Computed values

Calculations on O-deficient site (V_O) with 2 H added, close to the a-HfO₂/a-SiO₂ interface (2.7 Å into the amorphous HfO2 from interface 1) with HSE06 (remark: one site in one model; this method missed its lab check) yield a thermodynamic transition level ε(+2/0) relative to the valence band maximum of amorphous HfO₂ of 3.70 eV.